Computed values

At the rev-vdW-DF2 level, atomic Br adlayer on Mo(111) (1.2 nm² surface supercell) (remark: the surface itself rearranges; at best metastable in rev-vdW-DF2) shows an adlayer formation energy per adsorbate at 11.6/nm², with gas-phase Br2 as the reference state of -1.87 eV.
At the r²SCAN+rVV10//rev-vdW-DF2 level, an adlayer of RuCp on Ru(10-15) (1.35 nm² surface supercell) (remark: not checked against measurements) shows an average formation energy per adsorbate at a coverage of 0.7 nm⁻², relative to bulk Ru and gas-phase CH4 and H2 of 4.29 eV, an average formation energy per adsorbate at a coverage of 1.5 nm⁻², relative to bulk Ru and gas-phase CH4 and H2 of 4.42 eV, an average formation energy per adsorbate at a coverage of 2.2 nm⁻², relative to bulk Ru and gas-phase CH4 and H2 of 4.51 eV, an average formation energy per adsorbate at a coverage of 3.0 nm⁻², relative to bulk Ru and gas-phase CH4 and H2 of 4.60 eV and an average formation energy per adsorbate at a coverage of 4.4 nm⁻², relative to bulk Ru and gas-phase CH4 and H2 of 5.68 eV.
According to RPBE//rev-vdW-DF2, an adlayer of TiCp on Si-terminated C49-TiSi2(021) (axes a < c < b) (1.36 nm² surface supercell) (remark: not checked against measurements; at best metastable in rev-vdW-DF2; a forced packing, past saturation) has an average formation energy per adsorbate at a coverage of 5.2 nm⁻², relative to bulk Ti and gas-phase CH4 and H2 of 6.25 eV.